Calculations on Rh(CH2CHCH2)3 + GeH4 → RhH(CH2CHCH2)2 + GeH3CH2CHCH2 (gas-phase ligand exchange) with transition-state theory with Eckart tunneling on PBE0-D3(BJ)//ωB97X-D3(BJ) (remark: not checked against measurements; part of the path wasn't followed, so the barrier may be higher) yield a log₁₀ of the rate coefficient in cm³ molecule⁻¹ s⁻¹ at 100 °C in the high-pressure limit of -25.8, a log₁₀ of the rate coefficient in cm³ molecule⁻¹ s⁻¹ at 200 °C in the high-pressure limit of -23.3, a log₁₀ of the rate coefficient in cm³ molecule⁻¹ s⁻¹ at 300 °C in the high-pressure limit of -21.6 and a log₁₀ of the rate coefficient in cm³ molecule⁻¹ s⁻¹ at 400 °C in the high-pressure limit of -20.4.
With r²SCAN, we obtain for a C-for-N substitution paired with a Ti-for-Al substitution in wurtzite AlN (defect charge of 0) a mean Bader charge on 3 N atoms at 2.4 Å from the defect centre of -2.18 e, a mean Bader charge on 3 Al atoms at 2.4 Å from the defect centre of 2.37 e, a mean Bader charge on 3 Al atoms at 3.9 Å from the defect centre of 2.40 e, a mean Bader charge on 3 N atoms at 3.9 Å from the defect centre of -2.40 e, a Bader charge of one N atom 4.0 Å from the defect center of -2.40 e and a Bader charge of one Al atom 4.0 Å from the defect center of 2.40 e.
With r²SCAN, we obtain for V_O–N complex near the a-HfO2/a-Al2O3 interface (0.1 Å from interface 1 on the amorphous Al2O3 side) (remark: one site in one model; a metastable level in HSE06; the glass itself may hold the carrier; includes a wider rearrangement of the stack; the same calculation in HSE06 missed its lab check) an ε(+3/+2) − E_VBM, a-HfO2 of 0.57 eV.
With TASK, we obtain for a near-interface O vacancy complexed with 2 H atoms at HfO2/Ge(001) (0.4 Å from the upper (001) face of Ge, interface 1, into amorphous HfO2) (remark: one site in one model; one charge is only metastable; includes a wider rearrangement of the stack; the same calculation in HSE06 missed its lab check) a thermodynamic charge-state transition energy (+1/0) from the top of the germanium valence band of -0.02 eV.
Calculations on a short-circuited IrO2(110)/P4mm-BaTiO3(001)/IrO2(110) heterostructure with O-terminated IrO2 at both interfaces (11 cation planes thick, ending in TiO2, rutile IrO2 strained to fit the film, abrupt single-domain model, polarity named as it started, at the interface that the polarization points toward) with r2SCAN+rVV10 (remark: not checked against measurements; the film didn't stay uniform, so its phase and any polarization are only the starting ones) yield an areal density of Ti(film)–O(electrode) contacts of 6.4 per nm², a closest Ti(film)···O(electrode) contact of 1.86 Å, a mean contact distance d(Ti_film–O_electrode) of 2.04 Å, an areal density of O(film)–Ir(electrode) contacts of 5.1 per nm², a closest O(film)···Ir(electrode) contact of 2.02 Å and a mean contact distance d(O_film–Ir_electrode) of 2.04 Å.
With ωB97M-V/C-PCM//B3LYP-D4, we obtain for the aqueous oxidation of the Ge-H bond of GeH(SiH3)2-H (a cluster model of SiGe) by H2O2 with HF (3 further explicit waters, etchant at 1 mol/L, its parts already together, one-step oxidation) (remark: this method missed its lab check; the change with temperature is unreliable; B3LYP-D4 and ωB97M-V disagree, so the saddle may be misplaced; probably too high, as this functional overestimates saddles with a long O-O bond; ωB97M-V's barriers for Ge and SiGe are far above those from measured etch rates) a per-bond log10 TST rate (rate in s⁻¹) for 1 M preassociated etchant at T = 80 °C of -11.6.
With r²SCAN, we obtain for a V_N–O complex near the interface of SiO2 with Si3N4 (0.7 Å from interface 1 on the amorphous Si3N4 side) (remark: one site in one model; shallow levels aren't counted) a stable charge state at the a-Si3N4 VBM of 1 e and a thermodynamically stable charge state for EF at the a-Si3N4 CBM of -1 e.
With rev-vdW-DF2//r2SCAN+rVV10, we obtain for Hf(NEtMe)4 adsorbed on bare In0.5Ga0.5As(110) (molecular adsorbate, areal density 0.51 nm⁻²) (remark: the same calculation in r2SCAN+rVV10 missed its lab check; the alloy is an ordered stand-in) a binding energy to the surface (negative if bound) of -1.26 eV.